formula & space group & system & method & lattice constant a [Å] & average distance from the dopant site to its 12 nearest neighbors [Å] & relative change in mean atomic volume [%] \\
\hline
V3Ni & Pm-3n & Cd substituting for Ni, 1 in 8 & r²SCAN & 4.671 & 2.701 & 2.326 \\